DFT results

crystal, space group, theory, remark, ΔH_mix relative to BaTi2As2O (P4/mmm) and BaMn2As2O (P4/mmm) [meV/atom]
BaTiMnAs2O, #47, AM05, doubtful: it includes the strain energy of another functional's geometry, -23.22